V$_2$SnSb in Pmmm, 1:1 superlattice by GGA-PBEsol → mean atomic volume 19.0 Å3/atom